Calculated properties

1. bilayer of WSiGeN4 (N-Si-N-W-N-Ge-N from the bottom) on WSiGeN4 (N-Ge-N-W-N-Si-N from the bottom) sliding from AbBcBbA BcCaCcB to AbBcBbA CaAbAaC stacking, sites lettered from the bottom, anions in capitals: r²SCAN+rVV10 (remark: this method missed its lab check) Frenkel–Kontorova soliton width for a shear wall 6.72 nm
2. a bilayer of BiTeCl (Te-Bi-Cl from the bottom) on BiTeCl (Cl-Bi-Te from the bottom) sliding from AcB CaB to AcB AbC stacking, sites lettered from the bottom, anions in capitals: optB86b-vdW (remark: the same calculation in r2SCAN+rVV10 missed its lab check; sensitive to the choice of valence shells) Frenkel–Kontorova soliton width for a shear wall 2.57 nm
3. bilayer MgBr2 in antiparallel alignment as it slides from the AbC AcB to the AbC BaC configuration, sites lettered from the bottom, anions in capitals: rev-vdW-DF2 (remark: the same calculation in r2SCAN+rVV10 missed its lab check; sensitive to the choice of valence shells) Frenkel–Kontorova soliton width for a shear wall 3.54 nm
4. a bilayer of α-In2Se3-type In2Te3 (fourfold side down) on α-In2Se3-type In2Te3 (fourfold side up) sliding from AcBbA BcCaB to AcBbA CaAbC stacking, sites lettered from the bottom, anions in capitals: optB86b-vdW (remark: the same calculation in r2SCAN+rVV10 missed its lab check; a layer's own planes slip at some shifts, so it may keep its form only by symmetry; sensitive to the choice of valence shells) Frenkel–Kontorova soliton width for a shear wall 3.08 nm